Compound & Space group & Case & Functional & Remark & ρ(295 K) of a square wire, w = h = 5 nm [uOhm cm] & ρ(295 K) of a square wire, w = h = 10 nm [uOhm cm] & ρ(295 K) of a square wire, w = h = 20 nm [uOhm cm] \\
\hline
Al5W & P6322 & (11-20) top surface, current along [1-100], single crystal with fully diffuse surfaces & r2SCAN + a Boltzmann size-effect model & not checked against measurements; its bulk resistivity comes from a calculation that missed its lab check & 58.4 & 33.9 & 21.5 \\
B2 RhMg & - & (111) single crystal, transport along [10-1], fully diffuse surface scattering (p = 0) & r2SCAN + a Boltzmann size-effect model & not checked against measurements; its bulk resistivity comes from a calculation that missed its lab check & 21.4 & 12.6 & 8.22 \\
φ-In2Ag & - & (111) single crystal, transport along [10-1], fully diffuse surface scattering (p = 0) & r2SCAN + a Boltzmann size-effect model & not checked against measurements; its bulk resistivity comes from a calculation that missed its lab check & 34.3 & 23.3 & 17.9 \\
CoMo2B2 & Immm & (010) single crystal, in-plane transport perpendicular to [100], fully diffuse surface scattering (p = 0) & r2SCAN + a Boltzmann size-effect model & not checked against measurements; its bulk resistivity comes from a calculation that missed its lab check & 57.5 & 41.4 & 33.8 \\
B1 tantalum carbide & - & (111) single crystal, in-plane transport perpendicular to [10-1], fully diffuse surface scattering (p = 0) & r2SCAN + a Boltzmann size-effect model & not checked against measurements; its bulk resistivity comes from a calculation that missed its lab check; the phonons aren't converged & 35.2 & 27.5 & 24.1 \\
Cu2YSi2 & I4/mmm & (001) single crystal, transport along [100], fully diffuse surface scattering (p = 0) & r2SCAN + a Boltzmann size-effect model & not checked against measurements; its bulk resistivity comes from a calculation that missed its lab check & 48.9 & 29.1 & 19.1 \\
gallium & Cmcm & (010) single crystal, in-plane transport perpendicular to [100], fully diffuse surface scattering (p = 0) & r2SCAN + a Boltzmann size-effect model & not checked against measurements; the lattice has imaginary phonons at 295 K in one or more functionals & 19.2 & 13.3 & 10.3 \\
YIr2Si2 & I4/mmm & (001) top surface, current in that plane and perpendicular to [100], single crystal with fully diffuse surfaces & r2SCAN + a Boltzmann size-effect model & not checked against measurements; its bulk resistivity comes from a calculation that missed its lab check & 74.6 & 49.9 & 37.1 \\